r2SCAN+U gives Au2 Ni1 O4 Zr1 (space group P4/mmm) an E<sub>f</sub> of -1.48 eV/atom. r²SCAN gives Cu4 In1 Y1 (space group Cmmm) an E<sub>f</sub> of -0.24 eV/atom. r2SCAN+U predicts that Fe1 O6 Si2 (space group C2/c) has an E<sub>f</sub> of -2.46 eV/atom. r2SCAN+U gives BiCrO3 (space group C2/c) an E<sub>f</sub> of -1.85 eV/atom. r2SCAN+rVV10 gives Bi3 Ca2 Y3 (space group P6<sub>3</sub>/mcm) an E<sub>f</sub> of -0.90 eV/atom. r2SCAN+U predicts that Gd2 Mn2 O7 (space group Cmc2<sub>1</sub>) has an E<sub>f</sub> of -2.76 eV/atom. r²SCAN gives BaSrAu2As2 (space group Pnnm) an E<sub>f</sub> of -1.06 eV/atom. r²SCAN predicts that Ni2 Pd6 Sb1 (space group C2/m) has an E<sub>f</sub> of -0.16 eV/atom. r2SCAN+U+rVV10 gives MgO (space group Fm-3m) (no spin) an E<sub>f</sub> of -3.05 eV/atom. When MgO (Fm-3m) is measured, the formation enthalpy is -601.6 kJ/mol, or -3.118 eV/atom (298 K, microcrystal). r²SCAN gives AgCuO (space group Cmme) an E<sub>f</sub> of -0.35 eV/atom. r²SCAN gives B2 Mn4 Si1 (space group Cmmm) an E<sub>f</sub> of -0.29 eV/atom. r²SCAN gives Cu1 Ge2 In2 N5 (space group Pmmm) an E<sub>f</sub> of 0.21 eV/atom. r2SCAN+rVV10 predicts that PmP2O6Br (space group P21) has an E<sub>f</sub> of -2.63 eV/atom. r²SCAN gives Si3 Sr1 W5 (space group Imma) an E<sub>f</sub> of -0.15 eV/atom. r2SCAN+rVV10 predicts that Ga3 S7 (space group Cc) has an E<sub>f</sub> of -0.54 eV/atom. r2SCAN+rVV10 predicts that S6 Si2 Zr1 (space group C2/c) has an E<sub>f</sub> of -0.99 eV/atom.